First-principles data

With r²SCAN with semicore states, we obtain for the 24 Zn atoms in InGaZnO₄ in a low-density amorphous state at 4.75 g/cm³ (defect-free quenched configuration #6) (remark: such values missed their lab check; a learned potential made the glass) a mean size of the quadrupole coupling C_Q of ⁶⁷Zn (over all) of 28.5 MHz, a mean size of the quadrupole coupling C_Q of ⁶⁷Zn (over the 4 bonded to 3 O) of 51.7 MHz and a mean size of the quadrupole coupling C_Q of ⁶⁷Zn (over the 18 bonded to 4 O) of 24.3 MHz.
Calculations on amorphous In-Zn oxide (In:Zn = 1:3) (defect-free) with r²SCAN with semicore states (remark: such values missed their lab check; a learned potential made the glass) yield a mean size of the quadrupole coupling C_Q of ⁶⁷Zn (highest of 4 quenched samples) of 21.8 MHz and a scatter (1σ) of the mean size of the quadrupole coupling C_Q of ⁶⁷Zn (over 4 quenched samples) of 0.6 MHz.